DFT results

PBEsol gives Zn3S2Se (P3m1) (+4.5% biaxial strain in the (0001) plane) a hole mass (harmonic mean over directions) of 0.344 m_e, an energy relative to the unstrained cell of 33.73 meV/atom and a mean in-plane stress, positive in tension of 5.834 GPa.
PET-OMAD-S+D3(BJ) (machine-learned potential) gives Hf3S5Se (P3m1) a lowest optical phonon at the zone centre (negative if imaginary) of 27.23 cm⁻¹.